First-principles data

| Formula | Space group | Case | Functional | Remark | Total spin moment m_s of the cell [Bohr magnetons] | Largest local magnetic moment (spin contribution) [Bohr magnetons] |
|---|---|---|---|---|---|---|
| Zn3MgS3Te | Pm, monoclinic | Va_{Zn}^0 center (site 2 of 3), 32-atom supercell | r2SCAN+D4 | doubtful | 0.220 | 0.060 |